First-principles data

| crystal | space group | system | method | remark | surface energy per unit area [J m⁻²] |
|---|---|---|---|---|---|
| trigonal CdHgSTe | P3m1, #156 | (112̄0) surface, 4.4 Å film | PET-OMat-S (machine-learned potential) | - | 0.1 |
| ClKO₃ phase II | R3m, #160 | (112̄0) surface, 8.6 Å film | r2SCAN | - | 0.2 |
| AgAuTe | Cmcm | (100) surface, 4.4 Å film | PBEsol+D3(BJ) | doubtful: it includes the strain energy of another functional's geometry | 0.8 |
| orthorhombic As₃GaIn₂ | Imm2, #44 | (010) surface, 12.6 Å film | PBEsol | - | 0.6 |
| rutile GeO₂ | P4₂/mnm, #136 | (001) surface, 10.2 Å film | PBE | - | 2.0 |
| PdNi3 | Pmmn | (100) surface, 4.1 Å film | MEAM (force field) | - | 1.5 |
| HfGeO4 | I41/a | (001) surface, 10.4 Å film | LDA | doubtful: it includes the strain energy of another functional's geometry | 1.5 |
| tetragonal HfO₄Sn | P4̄2₁m, #113 | (100) surface, 7.3 Å film | MACE-MPA-0 (machine-learned potential) | - | 1.1 |
| orthorhombic Cd₃S₂Se | Cmc2₁, #36 | (110) surface, 18.8 Å film | PET-OMat-S (machine-learned potential) | - | 0.3 |
| monoclinic GeSi₃TiV | C2, #5 | (100) surface, 4.2 Å film | PBE | - | 1.5 |
| tetragonal ordered In₀.₆Ga₀.₄ | I4/mmm, #139 | (100) surface, 3.4 Å film | PBE | - | 0.5 |
| rhombohedral Al₂NP | R3̄m, #166 | (112̄0) surface, 7.8 Å film | PBEsol | - | 0.9 |